Compound	Symmetry	Case	Functional	Remark	Energy relative to the R3m order [meV/atom]
TaRuCu3Pt	Cm	Cm-ordered, unlike-pair fraction 42%	BLYP	doubtful: it includes the strain energy of another functional's geometry	-0.055